First-principles data

We ran r2SCAN on a Nb atom occupying a Sn lattice site in Ti₃Sn in Pm-3m, cubic (1 in 8) and found that its N(E) within ~0.4 eV of EF is 1.248 states/eV per atom.
We ran TM on silver(I) arsenate in P-43n, cubic and found that its N(E) within ~0.4 eV of EF is 0.303 states/eV per atom.
When a Li atom occupying a Nb lattice site in 2H-niobium disulfide in P6₃/mmc, hexagonal (1 in 8) is calculated with rev-vdW-DF2, the N(E) within ~0.4 eV of EF is 0.624 states/eV per atom.
When Pb substituting for In (site 2 of 2) in In3AlAs4 in R-3m (1 in 12) is calculated with r2SCAN, the N(E) within ~0.4 eV of EF is 0.445 states/eV per atom.
When an Y atom occupying a vanadium lattice site (12-fold site) in V₃B₂ in P4/mbm, tetragonal (1 in 18) is calculated with PBEsol, the N(E) within ~0.4 eV of EF is 0.494 states/eV per atom.
When Ti₂Pt₉In in P4/mmm, tetragonal is calculated with TM, the N(E) within ~0.4 eV of EF is 0.414 states/eV per atom.
When a Li atom occupying an Ag lattice site in Mg₄La₅Ag in P4/mmm, tetragonal (1 in 4) is calculated with PBEsol, the N(E) within ~0.4 eV of EF is 1.030 states/eV per atom.
We ran HSE06+D3(BJ) on an As atom occupying a Se lattice site (site 4 of 4) in Pt₅PdSe₁₂ in C2/m, monoclinic (1 in 24) and found that its N(E) within ~0.4 eV of EF is 0.112 states/eV per atom.
We ran HSE06 on Bi substituting for Se in a sheet of NbWS3Se (1 in 6) and found that its N(E) within ~0.4 eV of EF is 0.271 states/eV per atom.
When a neutral Ta-on-Mo antisite defect in TaMoS₃Se in P-3m1, trigonal (36-atom cell) is calculated with BEEF-vdW, the N(E) within ~0.4 eV of EF is 0.426 states/eV per atom.
When a neutral Cu-on-Hf antisite defect (14-fold site) in Hf₄CuZn₃ in P4/mmm, tetragonal (32-atom cell) is calculated with r2SCAN+SOC, the N(E) within ~0.4 eV of EF is 0.641 states/eV per atom.
We ran PBEsol on LiNi₂P₂ in I4/mmm, tetragonal and found that its N(E) within ~0.4 eV of EF is 0.501 states/eV per atom.
We ran r2SCAN+SOC on a neutral Pd vacancy (site 3 of 5) in NbPd₁₄Ag in P4/mmm, tetragonal (32-atom cell) and found that its N(E) within ~0.4 eV of EF is 1.020 states/eV per atom.
We ran HISS on a Zn atom occupying an Al lattice site in CoNi₃Al₄ in Cmmm, orthorhombic (4.17% Zn) and found that its N(E) within ~0.4 eV of EF is 0.197 states/eV per atom, its degree of spin polarisation around EF is 7.83 % and its maximum local spin moment is 1.550 Bohr magnetons.
We ran PBEsol on a Cl atom occupying a S lattice site (site 1 of 2) in Y₈CP₃S₄ in R-3m, rhombohedral (1 in 8) and found that its N(E) within ~0.4 eV of EF is 0.295 states/eV per atom.
We ran rSCAN on a neutral Ta-on-Ru antisite in TaMn4Ru in F-43m (24-atom cell) (remark: doubtful: the average over energy may be far from the value at the Fermi level itself, and can even change the other way) and found that its N(E) within ~0.4 eV of EF is 1.149 states/eV per atom.